Computed values

r2SCAN meta-GGA run on Si vacancy near the interface of SiO2 on the polar faces of 4H-SiC (model 4), 3.8 Å into the 4H-SiC from interface 2, the C face, (000-1), of 4H-SiC against SiO2, at a site bonded to 4 C (remark: one site in one model; one charge is only metastable; the same calculation in HSE06 missed its lab check) finished: defect level (-3/-4) above E_V of 4H-SiC = 2.91 eV